Simulation summary

We ran r²SCAN on SrAl₂O₄ in C2, No. 5 ((010) plane strained biaxially by +1.5%) and found that its total (electronic + ionic) dielectric constant is 10.7.